Computed values

Within r2SCAN, Al substituting for Cu at the (101)[010] symmetric tilt grain boundary in θ-CuAl2 (substituting for Cu 2.0 Å from the boundary plane, one antisite atom per 0.92 nm²) (remark: not checked against measurements; a lower structure of the clean boundary exists) is found to have a segregation energy from substitutional solution in the CuAl₂ bulk (negative when the solute is bound) of 0.09 eV.